sinoite (disilicon dinitride oxide), Al–P defect pair (AlSi–PSi), charge -1, spin 1/2, about C1 symmetry, nucleus: O with 2 Si at 1.61 to 1.62 Å, 3.88 Å from the atom with the most spin
functional: hybrid DFT (HSE06)
remark: this charge is never the stable one
¹⁷O principal hyperfine coupling constant (smallest in magnitude): -7.21 MHz
intermediate-magnitude principal value of the ¹⁷O hyperfine tensor: -7.50 MHz
¹⁷O principal hyperfine coupling constant (largest in magnitude): -9.50 MHz
core spin-polarisation contribution to A_iso(¹⁷O): 0.34 MHz

Si-terminated bare CoSi₂(111) surface (outermost trilayer Si-Co-Si), N atom (bonded to H and 2 C, and to Si of the surface) of intact adsorbed HNEtMe, surface coverage 0.91 nm⁻²
functional: r2SCAN+rVV10
d_N-H: 1.02 Å
minimum bond distance r_min(N–C): 1.49 Å
longest N–C bond length: 1.50 Å
length of the N-Si bond to the substrate: 1.96 Å
Δz above the uppermost heavy atom of the adsorbate-free surface: 1.9 Å

Si-Ge bond breaking by HF(aq) in SiGe modeled as a Si(OH)₃-Ge(SiH₃)₃ cluster, 3 extra explicit H2O, [etchant] = 1 M, associative pathway
functional: r2SCAN-D4/SMD//B3LYP-D4
remark: this method missed its lab check
relative Gibbs energy of the pre-reactive complex (25 °C, separated reactants as zero): 14.9 kJ/mol
ΔG of TS1 for Si-F bond formation at 25 °C with respect to the separate reactants: 51.1 kJ/mol
G(first intermediate, adduct) − G(separated reactants) at 25 °C: 30.5 kJ/mol
ΔG of TS2 vs. separated reactants (Si–Ge cleavage, 25 °C): 32.1 kJ/mol
ΔG(IM2) relative to isolated reactants (bond cleaved, new group on central atom, T = 25 °C): 5.5 kJ/mol
G_rel of the 3rd TS (H transfer, T = 25 °C, zero at separated reactants): 1.9 kJ/mol

one Se atom on freestanding h-BN monolayer with a 4-atom nanopore (one B and its 3 nearest neighbours missing)
functional: RPBE-D3(0) on r2SCAN+rVV10 geometries
remark: barely checked against measurements
energy released on binding the free atom at its most stable site: 3.86 eV
energy of the most stable site referenced to the pristine-sheet adatom: -3.46 eV